Simulation summary

According to r2SCAN, ordered Mg0.8Zn0.2Pd3 (P4/mmm, #123) has a ρλ along the worst axis of 10.1 ×10⁻¹⁶ Ω m².

According to r2SCAN, Sr2YPt4Ge3 (P-4m2) has a ρλ along the worst axis of 34.1 ×10⁻¹⁶ Ω m².